Simulation summary

When an H interstitial near the Si₃N₄/GaN(11̄00) interface (0.8 Å from interface 2 in a-Si₃N₄, bonded to 1 N for q = +1 and to 1 Ga + 1 Si for q = -1) is calculated with hybrid DFT (HSE06) (remark: one site in one model; one charge is only metastable; this method missed its lab check), the transition level above valence band of GaN (+1/0) is 5.13 eV, the transition level below conduction band of GaN (+1/0) is -1.92 eV, the transition level above valence band of amorphous Si3N4 (+1/0) is 4.12 eV, the transition level below conduction band of amorphous Si3N4 (+1/0) is 0.32 eV, the transition level above valence band of GaN (+1/-1) is 3.42 eV and the transition level below conduction band of GaN (+1/-1) is -0.21 eV.